Calculations on one Ta atom on suspended single-layer 1H-WS2 with one O substituting for S on the upper side (TS for passing through the sheet) with r²SCAN+rVV10 yield a nearest-neighbour Ta–W distance of 2.53 Å and an energy penalty for distorting the sheet of 8.52 eV.